Calculated properties

## amorphous InGaZnO_x (In/Ga/Zn molar ratio 2/1/2), O atom (neighbours Ga at 1.85 Å (which has 5 O), Zn at 1.97 Å (4 O), In at 2.20 Å (6 O), In at 2.58 Å (6 O)), defect-free, quenched sample 6, 1 eV broadening, energy scale calibrated to ZnO's measured peak
LAK with a full core hole on r2SCAN geometries results
remark: not checked against measurements; a learned potential made the glass
O K-edge XAS peak cross-section (1st of 3 peaks): 1.05 Mb
O K-edge XAS peak cross-section (peak 2 of 3): 0.72 Mb
O K-edge absorption cross section at the 3rd of 3 peaks: 0.49 Mb

## alpha-Al2O3 (R-3c), interstitial Ta, in its lowest form at each charge
r²SCAN results
remark: not checked against measurements
relaxation volume in charge state +3 with the Fermi level at the valence band maximum: 26.4 Å³
relaxation volume (charge state +3, electron reservoir at the CBM): 50.3 Å³
sensitivity of the defect formation energy to biaxial tensile strain in the (001) plane, charge state +3, electron chemical potential at the VBM: -314 meV/%
formation energy change per unit tensile strain under [100] uniaxial stress, q = +3, EF at the valence band maximum: -111 meV/%

## bare (0001)-oriented Ru, band of the rock of CH2 bonded to N and Ru (mixed with the twist of CH2 bonded to N and Ru; one mode per cell) at the reacting site after the step NMe2* → MeN=CH2* + H* (earlier: NMe2 is adsorbed alone), 1.0 nm² cell
r2SCAN+rVV10 results
remark: the product may have lower forms
share of the assigned vibration in the band: 65 %

## amorphous indium gallium oxide with an atomic In:Ga ratio of 2:1, Ga atom (bonded to 4 O; 3.82 Å from the defect) at an O vacancy (charge +2; the missing O was bonded to 3 In; nearest metals In at 1.8 Å, In at 2.1 Å, In at 2.5 Å, In at 3.3 Å and Ga at 3.3 Å)
LAK on r2SCAN geometries results
remark: such values missed their lab check; a learned potential made the glass; includes a lasting rearrangement of the glass
C_Q(⁷¹Ga): 26.9 MHz